{"formula": "monoclinic MoSn₂S₄Se₂", "sg": "C2/m", "xc": "TM", "net magnetization [μB/atom]": 0.20}
{"formula": "hexagonal GdZn₅", "sg": "P6/mmm", "xc": "BEEF-vdW", "net magnetization [μB/atom]": 1.17}
{"formula": "cubic cesium manganese chloride", "case": "(001) biaxial strain, ε∥ = +3%, ε⊥ = 0", "xc": "HLE17", "net magnetization [μB/atom]": 0.00}
{"formula": "Co3Ni4", "sg": "R3", "case": "+3% shear strain between [1-100] and [0001]", "xc": "OFR2", "net magnetization [μB/atom]": 1.08}
{"formula": "monoclinic Co₅Pd₂Ni₅", "sg": "C2/m", "case": "-3% biaxial strain parallel to (010)", "xc": "r2SCAN", "net magnetization [μB/atom]": 1.14}
{"formula": "OsReO₆", "case": "2D form", "xc": "r2SCAN", "net magnetization [μB/atom]": 0.15}
{"formula": "cubic KFeO₃", "sg": "Pm3̄m", "case": "magnetic ordering: UUD", "xc": "LDA", "net magnetization [μB/atom]": 0.28}
{"formula": "Fe", "sg": "Fm-3m", "case": "spins parallel", "xc": "PBEsol+SOC", "net magnetization [μB/atom]": 0.00, "experimental value": "Fe (Im-3m): saturation moment per atom 2.2 μB (bulk)"}
{"formula": "tetragonal UOsGa₅", "sg": "P4/mmm", "xc": "PBEsol+SOC", "net magnetization [μB/atom]": 0.00}
{"formula": "rhombohedral Ag₂Cr₃TaS₈", "sg": "R3̄m", "case": "magnetic ordering: UUD", "xc": "HSE06", "net magnetization [μB/atom]": 0.21}
{"formula": "rhombohedral La₂Fe₁₇", "sg": "R3̄m", "case": "+2% biaxial strain parallel to (0001)", "xc": "r2SCAN", "net magnetization [μB/atom]": 2.21}
{"formula": "alpha-ferric oxide", "sg": "R3̄c", "case": "under 5 GPa pressure", "xc": "vdW-DF-cx", "remark": "doubtful: the result may owe much to the strain of another method's geometry", "net magnetization [μB/atom]": 0.40, "experimental value": "Fe2O3 (α (hematite), R-3c) at ambient pressure: saturation moment per atom 0.002 μB (in a saturating field, along perpendicular to [111], weak ferromagnetic moment of canted antiferromagnet)"}
{"formula": "hexagonal Pd₄Co₅Ni", "sg": "P6̄m2", "xc": "PBEsol", "net magnetization [μB/atom]": 1.09}
{"formula": "trigonal CoNi₄Al₅", "sg": "P3m1", "case": "-1.2% biaxial strain parallel to (0001)", "xc": "r2SCAN", "net magnetization [μB/atom]": 0.20}
{"formula": "Fe2Sn", "sg": "P-3m1", "case": "spins ferromagnetic", "xc": "PBEsol", "net magnetization [μB/atom]": 1.23}
{"formula": "tetragonal FeCo₂PtN", "sg": "P4/mmm", "case": "(001) biaxial strain, ε∥ = +2%, ε⊥ = 0", "xc": "TPSS", "net magnetization [μB/atom]": 1.28}